Calculated properties

Calculations on an atomically thin sheet of GaInSe₂ with DFT (PBE) (remark: doubtful) yield an electron affinity of 4.60 eV.